First-principles data

As measured, MgSiO3 (enstatite, Pbca) has a band gap of 8.8 eV (300 K, normal-incidence specular reflectance). DFT (PBE) gives high-temperature clinoenstatite (magnesium metasilicate) a calculated band gap of 4.56 eV. In the lab, unstrained Nb2O5 (orthorhombic, Pbam) shows a band gap of 3.5 eV. DFT (PBEsol) gives R-niobium(V) oxide (space group C2/m) (uniaxial [100] strain of +2%) a calculated smallest direct gap of 2.745 eV. DFT (PBE) predicts that β-B2HfO5 (applied [001]–[010] shear of +4.5%) (remark: doubtful) has a hole mass (harmonic mean over directions) of 4.059 m_e. revPBE predicts that Ti2PtZn (space group P4mm) has a density of states within about 0.2 eV of the Fermi level of 0.624 states/eV per atom and a mean Fermi velocity of 3.204 10⁵ m/s. MACE-MPA-0+D3(BJ) (machine-learned potential) gives Ba2SeS (space group P4/mmm) a lowest optical phonon at the zone centre (negative if imaginary) of 57.68 cm⁻¹. HSE03 gives AlGa2As3 (space group P3m1) a calculated band gap of 1.49 eV. DFT (PBE) predicts that Fe3Ni2 (space group P4/mmm) ((001)-plane biaxial strain: +2.4%) has a strain normal to the (001) plane of -2.513 %. DFT (PBEsol) predicts that MnGa2SiO6 (space group P-6m2) has a lattice constant a of 3.153 Å, a lattice constant c of 12.14 Å, a density of 5.061 g/cm³, a mean distance to the nearest neighbour of 1.845 Å, a shortest distance from Si to its first shell of neighbours of 1.707 Å and a longest distance from Si to its first shell of neighbours of 1.820 Å. DFT (PBE) predicts that ordered Ta0.5Nb0.5C (space group R-3m) ((0001)-plane biaxial strain: -1.5%) has a density of states within about 0.2 eV of the Fermi level of 0.340 states/eV per atom, a mean Fermi velocity of 7.477 10⁵ m/s, an energy relative to the unstrained cell of 9.890 meV/atom and a mean in-plane stress, positive in tension of -9.609 GPa. PBE+D3(BJ) predicts that ordered MoSe1.5Te0.5 (space group P3m1) ((0001)-plane biaxial strain: +1.5%) (remark: doubtful) has a static permittivity of 16.5. DFT (PBE) predicts that Zn2InGaO5 (space group P63/mmc) has an energy of formation of -1.60 eV per atom. PET-OMat-S (machine-learned potential) gives Nb5N6 (space group P63/mcm) an energy of formation of -1.05 eV per atom.